At the r²SCAN level, trigonal Ge3N4 (No. 159) (biaxially strained by +2% in the (10-10) plane, cell otherwise fixed) shows a calculated band-gap energy of 2.31 eV.

According to r²SCAN, a 2D sheet of WS2 has an electron affinity χ of 3.99 eV.

According to GFN1-xTB (tight binding), rhombohedral CSi3 (No. 146) has a mean atomic volume of 15.9 Å^3/atom.

According to PBE+D3, monoclinic GePb5C5Sn (No. 8) (biaxially strained by +1% in the (001) plane) has a strain energy of 2.305 meV atom⁻¹ and a mean biaxial stress (tension positive) of 1.728 GPa.

At the SevenNet-l3i5+D3(BJ) (machine-learned potential) level, rhombohedral Zn3ScGaO6 (No. 160) shows a mean atomic volume of 12.0 Å^3/atom.

At the PET-OMAD-S (machine-learned potential) level, rhombohedral AgSn (No. 166) shows a formation energy per atom of 0.03 eV per atom.

According to HSEsol, rhombohedral CdHgSeTe (No. 160) has a calculated band-gap energy of 0.16 eV.

According to GGA-PBE, orthorhombic HfTaGa4 (No. 47) has a mean atomic volume of 17.5 Å^3/atom.